Calculated properties

Y2Sc2GaN5 [R3m]; SevenNet-l3i5 (machine-learned potential); compression modulus 185 GPa
Au2 O5 Zn2 [P-3m1], in the unit cell of Cd2Au2O5; PBE+D3(BJ); average nearest-neighbor distance 2.193 angstrom; mean distance d_avg of the 6 nearest atoms from the Zn site 2.265 angstrom